At the DFT-HSE06 level, tetragonal TiSiC2 (space group P-4m2, No. 115) (uniaxial strain ∥ [100]: +1.6%) shows a theoretical min. direct gap of 1.720 eV.
According to DFT-HSE06, hexagonal Zr4C2SSe (space group P-6m2, No. 187) has a formation energy from the elements of -1.48 eV/atom.
At the PET-OMAD-S (machine-learned potential) level, MgCdZnO3 (space group P21/m) (remark: without LO-TO splitting) shows a highest-frequency Γ mode without LO–TO splitting of 522 cm^-1.
According to r2SCANh, trigonal CdZn5Te6 (space group P3m1, No. 156) (constrained to the MgZn5Te6 lattice) has a theoretical band-gap energy of 2.05 eV.